Computed values

## ordered HgSe₀.₇₅Te₀.₂₅ (R3̄m)
HISS results
volume: 24.3 Å³ per atom

## ordered Fe₅Si₀.₅Ge₀.₅ (C2/m)
HSE06 results
remark: doubtful
ΔE_mix vs. P3̄m1 Fe₅Si and P3̄m1 Fe₅Ge: 1.065 meV per atom